PBE gives the ruthenium iridium niobium oxide RuIr2NbO8 (Cmm2) (+1.6% uniaxial deformation along [001], cell otherwise fixed) an electronic DOS in a window of about ±0.4 eV centered on the Fermi energy of 0.428 states/eV per atom, a spin polarisation of the electronic states near the Fermi level of -3.73 %, a largest on-site spin moment of 0.422 μB, an E(ε) − E(0) of 3.603 meV/atom and a uniaxial stress σ (positive in tension) of 6.682 GPa. PBE gives the chromium tungsten boride CrWB4 (P-6m2) an electronic DOS in a window of about ±0.4 eV centered on the Fermi energy of 0.360 states/eV per atom. PBE gives Ta2W2Se5Te3 (P3m1) (remark: doubtful) an electronic DOS in a window of about ±0.4 eV centered on the Fermi energy of 0.439 states/eV per atom. r2SCAN gives the vanadium aluminum oxide V2AlO4 (Imma) an electronic DOS in a window of about ±0.4 eV centered on the Fermi energy of 0.246 states/eV per atom, a spin polarisation of the electronic states near the Fermi level of 99.90 % and a largest on-site spin moment of 2.316 μB. RPBE predicts that ZnPb4Se4S4 (R3m) has an electronic DOS in a window of about ±0.4 eV centered on the Fermi energy of 0.583 states/eV per atom. PBEsol gives the ruthenium manganese oxide RuMnO4 (Pmmm) an electronic DOS in a window of about ±0.4 eV centered on the Fermi energy of 0.541 states/eV per atom, a spin polarisation of the electronic states near the Fermi level of -2.16 % and a largest on-site spin moment of 2.517 μB. r2SCAN+rVV10 gives Pb2Si4CGe5 (P3m1) (pressure: 3 GPa) an electronic DOS in a window of about ±0.4 eV centered on the Fermi energy of 0.317 states/eV per atom. PBEsol predicts that Ga6N5P (P3m1) has an electronic DOS in a window of about ±0.4 eV centered on the Fermi energy of 0.047 states/eV per atom. PBEsol predicts that the hafnium cobalt nickel silicide HfCoNiSi2 (F222) (chemically ordered, I-4m2) has an electronic DOS in a window of about ±0.4 eV centered on the Fermi energy of 0.657 states/eV per atom, a spin polarisation of the electronic states near the Fermi level of 0.30 % and a largest on-site spin moment of 0.089 μB. SCAN predicts that the niobium tungsten molybdenum silicide NbW2MoSi8 (Cmmm) (remark: doubtful: the average over energy may be far from the value at the Fermi level itself, and can even change the other way) has an electronic DOS in a window of about ±0.4 eV centered on the Fermi energy of 0.224 states/eV per atom. PBEsol predicts that intermetallic IrCu3Al8 (C2) has an electronic DOS in a window of about ±0.4 eV centered on the Fermi energy of 0.348 states/eV per atom. LDA gives the tantalum zirconium titanium silicide TaZrTi2Si8 (Amm2) an electronic DOS in a window of about ±0.4 eV centered on the Fermi energy of 0.353 states/eV per atom.